DFT results

Formula & System & Functional & Remark & Energy relative to the antipolar Pbca film [meV per formula unit] \\
\hline
t-phase ZrO$_{2}$ (P42/nmc) with 12.5% Sc (cation-site basis) and 3.12% compensating O vacancies (O-site basis) & clamped to the polar phase's (111) plane at -2% biaxial strain, in its own lowest orientation, one quasi-random Zr28Sc4O62 cell & LDA & the same calculation in r2SCAN+rVV10 missed its lab check & -51.6 \\